amorphous HfO2 with a surface fluorine density of 6.7 nm⁻², Cl atom (bonded to Hf, and to Hf of the surface) of intact adsorbed HfCl4, adsorbed at a surface density of 0.84 × 10¹⁴ per cm² / PBEsol ΔSCF on r2SCAN+rVV10 geometries (remark: its lab check passed, but had no case like this; one small patch, and a learned potential made the glass; the surface is metastable, as it has a lower form; a bond of the surface opens) / binding energy Eb of the chlorine 2p3/2 level with respect to the vacuum level of the surface without adsorbates (calibrated to one measured line) 204.17 eV
bare Rh(111), Cl atom (in ClGa; bonded to Ga) of reacted GaCl3 (split into ClGa (on Rh) and 2 × Cl (on Rh)), coverage 1.01 per nm² / RPBE ΔSCF on r2SCAN+rVV10 geometries (remark: its lab check passed, but had no case like this; other products may be lower; a charge-transfer final state, so the main line may lie higher) / EB(Cl 2p3/2) (EF = 0, calibrated to one experimental line) 198.37 eV